hybrid DFT (HSE06) gives V_Ge near the interface of SiO2 on strain-relaxed Si0.25Ge0.75(001) (d_int = 9.0 Å in Si0.25Ge0.75 (interface #2), 1NN shell: 3 Ge, 1 Si) (remark: one site in one model; one charge is only metastable; a nearby site is lower; a lower state of another sort isn't counted; not converged with the cell's size; this method missed its lab check) a vertical level above valence band of Si0.25Ge0.75 (charge +1 to 0) of -0.04 eV, a relaxation energy after the vertical transition (charge +1 to 0) of 0.15 eV, a vertical level above valence band of Si0.25Ge0.75 (charge 0 to +1) of -0.38 eV, a relaxation energy after the vertical transition (charge 0 to +1) of 0.20 eV and a mass-weighted displacement ΔQ between the charge states (+1/0) of 6.3 amu^½ Å.